When the gas-phase reaction CoCp(CO)(N2) → CoCp(N2) + CO is calculated with ωB97M-V//PBE0-D3(BJ) (remark: this method missed its lab check; unsure, as CCSD(T) disagrees; a ground state's spin is unsure), the bond dissociation enthalpy at 298 K is 95.3 kJ/mol, the Gibbs energy of reaction at 298 K and 1 bar is 45 kJ/mol, the Gibbs energy of reaction at 500 K and 1 bar is 10 kJ/mol and the Gibbs energy of reaction at 700 K and 1 bar is -25 kJ/mol.